When orthorhombic ordered Ba0.25Ca0.75Te (space group Cmmm, #65) is calculated with r²SCAN, the density is 4.507 g cm⁻³, the mean nearest-neighbor separation is 3.226 Å, the lattice parameter along the a axis is 9.296 Å, the unit-cell edge length b is 13.13 Å, the cell parameter along the c axis is 4.637 Å and the average nearest-neighbor distance at the 6-coordinate Te site is 3.284 Å.